Task: estimate the DFT-PBEsol result for Cs2PNO6 (Pm, No. 6).
Answer: crystallographic density Dx 3.021 g/cm³, mean nearest-neighbour distance 1.702 Å, unit-cell edge length a 5.087 Å, lattice parameter b 6.000 Å, c 7.681 Å and lattice angle β of the conventional cell 107.5 degrees